Task: estimate the r²SCAN result for Y3AsSe3 (space group I4132).
Answer: bulk modulus B 53 GPa